First-principles data

HfB2 [P6/mmm, hexagonal], cleavage along the (0001) plane, isostructural with AlB2, split between atomic planes initially 1.74 Å apart, exposing B on one face and Hf on the opposite face by r2SCAN (remark: r2SCAN probably overstates the clean faces' magnetism) -> cleavage stress σ at an opening of 1.05 Å (unrelaxed) 45.2 GPa, cleavage stress σ at an opening of 1.4 Å (unrelaxed) 35.2 GPa, cleavage stress σ at an opening of 1.9 Å (unrelaxed) 19.8 GPa, cleavage stress σ at an opening of 2.6 Å (unrelaxed) 7.27 GPa, cleavage stress σ at an opening of 3.6 Å (unrelaxed) 1.37 GPa